DFT results

Formula	Functional	Remark	Result
amorphous Si23Al13.7Y2.3O42.7N18.3	r2SCAN with HSE06's shift	a learned potential made the glass	theoretical Tauc gap 5.09 eV; refractive index at 633 nm 1.743
amorphous La-Nb-Y-O (cation ratio La:Nb:Y = 54:36:10)	r2SCAN with HSE06's shift	a learned potential made the glass	theoretical Tauc gap 4.63 eV; refractive index at 633 nm 2.118
amorphous Si-P-K-O (cation ratio Si:P:K = 55:30:15)	r2SCAN with HSE06's shift	a learned potential made the glass	theoretical Tauc gap 7.26 eV; refractive index at 633 nm 1.470
amorphous Si23B18.1O30.6N28.3	r2SCAN with HSE06's shift	a learned potential made the glass	theoretical Tauc gap 5.18 eV; refractive index at 633 nm 1.747
amorphous Ge27Si22Sb12Se39	r2SCAN with HSE06's shift	a learned potential made the glass; this method failed a lab check: Tauc gap, between like materials	theoretical Tauc gap 0.873 eV
amorphous La-Nb-O (cation ratio La:Nb = 64:36)	r2SCAN with HSE06's shift	a learned potential made the glass	theoretical Tauc gap 4.75 eV; refractive index at 633 nm 2.103
amorphous arsenic-selenium-sulfur (45 at.% As, 5 at.% Se and 50 at.% S)	r2SCAN with HSE06's shift	a learned potential made the glass; this method failed a lab check: Tauc gap, between like materials	theoretical Tauc gap 1.85 eV
amorphous Si28.2Y8.3B5O23.4N35.2	r2SCAN with HSE06's shift	a learned potential made the glass	theoretical Tauc gap 4.51 eV; refractive index at 633 nm 1.906
amorphous Si-B-Ge-O (cation ratio Si:B:Ge = 56:38:6)	r2SCAN with HSE06's shift	a learned potential made the glass	theoretical Tauc gap 7.20 eV; refractive index at 633 nm 1.465
amorphous arsenic-selenium-sulfur (5 at.% As, 90 at.% Se and 5 at.% S)	r2SCAN with HSE06's shift	a learned potential made the glass; this method failed a lab check: Tauc gap, between like materials	theoretical Tauc gap 1.43 eV
amorphous antimony-tellurium-selenium (28 at.% Sb, 44 at.% Te and 28 at.% Se)	r2SCAN with HSE06's shift	a learned potential made the glass; this method failed a lab check: Tauc gap, between like materials	theoretical Tauc gap 0.712 eV
amorphous Si-B-Al-Y-O (cation ratio Si:B:Al:Y = 71:13:8:8)	r2SCAN with HSE06's shift	a learned potential made the glass	theoretical Tauc gap 7.03 eV; refractive index at 633 nm 1.516